With r²SCAN, we obtain for hexagonal wurtzite GaN with a cation-site Zn fraction of 4.17% and an anion-site O fraction of 4.17% (zero stress, one Ga$_{46}$Zn$_2$N$_{46}$O$_2$ special quasirandom structure (SQS)) (remark: not checked against measurements) a static k value perpendicular to the c-axis at fixed strain of 9.69 and an ε$_{zz}$ (static, z ∥ c) at constant strain of 10.71.

Calculations on Co-decorated Σ11 (113)[1$\bar{1}$0] STGB of FCC Rh (Rh-site substitution, solute areal density 8.35 nm⁻²) with DFT-LDA yield a magnetic moment of the Co solute of 1.60 μ_B.

With CCSD(T)//ωB97X-D3(BJ), we obtain for the gas-phase dissociation MeSO3H → CH3SO3 + H (parent molecule: methanesulfonic acid) (remark: not checked against measurements) a bond dissociation energy D_0 of 4.63 eV.

Calculations on Br substituting for S at the I2 intrinsic stacking fault on (0001) in cadmium sulfide (CdS) in P6$_3$mc (net charge +1 e) with PBEsol on r2SCAN geometries (remark: not checked against measurements) yield a dopant segregation energy at the site closest to the fault plane, taken from the side of the polar fault with the lower dopant energy, negative values meaning segregation is favored of 0.026 eV and a dopant segregation energy at the most favorable site near the fault, taken from the side of the polar fault with the lower dopant energy, negative values meaning segregation is favored of 0.004 eV.

Calculations on gaseous MoMe(CO)3 (name: tricarbonyl(methyl)molybdenum) with r2SCAN-D4//ωB97X-D3(BJ) (remark: not checked against measurements) yield a vertical ionization energy of 7.93 eV, an IE_ad of 7.51 eV, a vertical electron affinity of 2.39 eV, an EA (adiabatic) of 2.75 eV and an E(neutral) − E(anion) at the anion's equilibrium geometry of 3.03 eV.

With transition-state theory on HSE06-D3(BJ)//r2SCAN+rVV10 with a ωB97M-V cluster correction, we obtain for the etch step (*Ge)(*GeH)2GeH + HCl(g) → (*Ge)(*GeH)2GeCl + H2(g) (HCl replacing H) on (110) surface of germanium with every outermost atom terminated by a single hydrogen atom (1.36 nm² slab model) (remark: r2SCAN+rVV10 missed its lab check on barriers) a log base 10 of the number of barrier crossings per second per open site from the gas at 25 °C and 1 Torr of -20.0, a log base 10 of the number of barrier crossings per second per open site from the gas at 250 °C and 1 Torr of -9.9, a log base 10 of the number of barrier crossings per second per open site from the gas at 600 °C and 1 Torr of -4.5 and a log base 10 of the per-second reaction rate constant of the adsorbed species at 25 °C of -13.0.

Calculations on Cl atom loss from gaseous ZrCl$_3$(O$_2$CH) to form ZrCl$_2$(O$_2$CH) with r2SCAN-D4//ωB97X-D3(BJ) (remark: not checked against measurements) yield a bond dissociation energy D_0 of 4.77 eV.

Calculations on the reaction [C6H17N2Si]* + MoO2Cl2 → Cl* + [C6H17N2Si]MoO2Cl* at a full inhibitor layer of bis(dimethylamino)dimethylsilane (bound by SiMe2(NMe2)2 → SiC6H17N2* + ½ H2; 1.9 per nm²) on clean Ru(0001) surface (slab cell with a surface area of 1.57 nm²) with optB88-vdW//r2SCAN+rVV10 (remark: not checked against measurements; from a constrained structure, not a true saddle; the adsorbed precursor is ionized, so this holds only at about one per cell) yield a transition-state energy relative to the adsorbed state of 1.12 eV.

Calculations on gaseous guan (name: the neutral radical of the N,N'-diisopropyl-2-dimethylamidoguanidinato ligand) with B2GP-PLYP-D3(BJ)//ωB97X-D3(BJ) (remark: not checked against measurements) yield a vertical ionization energy of 8.17 eV, an adiabatic ionization energy (AIE) including structural rearrangement of the cation of 5.27 eV, a vertical electron affinity of 1.86 eV and an E(neutral) − E(anion) at the anion's equilibrium geometry of 2.29 eV.

Calculations on an unsupported 8-cation-layer Hf$_{0.5}$Zr$_{0.5}$O$_2$ ($\bar{1}$01) slab cleaved from the monoclinic P21/c phase (cations ordered in alternating Hf and Zr planes, 1 NH$_3$ per surface, in-plane cell area 35 Å²) with one-shot HSE06 on r2SCAN+rVV10 orbitals and geometries (remark: not checked against measurements; sensitive to the arrangement of H) yield a shift in bulk-based ionization potential from the bare-slab value (averaged over both surfaces) of -2.22 eV.

Calculations on the reaction Si$_2$H$_5$(g) + e⁻ → SiH$_2$⁺(g) + SiH$_3$(g) + 2e⁻ with PBE0-D3(BJ)//ωB97X-D3(BJ) (remark: not checked against measurements) yield a thermochemical reaction threshold ΔE(0 K) of 11.53 eV.

With ωB97M-V//ωB97X-D3(BJ), we obtain for the gas-phase dissociation RuCpMe(CO)⁺ → RuCp(CO)⁺ + CH3 (remark: not checked against measurements) a reaction energy for dissociation at 0 K of 1.69 eV.

Calculations on the reaction AlH2(Me-amd)* → AlH(Me-amd)* + H* on Al/Co-terminated CoAl(110) (Me-amd: N,N'-dimethylacetamidinate) with harmonic transition-state theory on optB88-vdW//rev-vdW-DF2 (remark: the same calculation in rev-vdW-DF2 missed its lab check on barriers) yield a log₁₀(k_−1/s⁻¹), reverse step, per site with θ = 1 for each reacting adsorbate, T = 300 °C of 12.0 and a log10 γ at 300 °C, γ = reaction probability per gas-surface collision of 0.0.

With PBE0-D3(BJ), we obtain for gaseous RuOF4 an energy of the triplet relative to the singlet of 25.7 kJ/mol.

With ωB97M-V/SMD//B3LYP-D4 with 12 explicit outer waters and a learned potential's vibrations, we obtain for the aqueous conversion of [Zn(HCO3)(OH)(H2O)4] (octahedral, singlet, ligand bound by 1 O, protonated at O) to [Zn(HCO3)(OH)(H2O)2] (tetrahedral, singlet, ligand bound by 1 O, protonated at O) (balanced by liquid water; ligand, in any protonation state: carbonate) (remark: not checked against measurements; unsure by about 10 kJ/mol) a Gibbs energy change under standard-state conditions at 25 °C of 0.0 kJ mol⁻¹.

With r2SCAN+rVV10//rev-vdW-DF2, we obtain for CHNH$_2$* dissociation into NH$_2$* and CH* on the Co/Si-terminated CoSi(100) surface (remark: not checked against measurements; the energy of spin polarization is rev-vdW-DF2's; the slab's lower magnetic state isn't used) a reaction energy with each species adsorbed separately of -0.52 eV.